Ca3Pd2 [R-3] | r2SCAN | plasma energy (a) 2.5 eV | plasma energy (c) 3.1 eV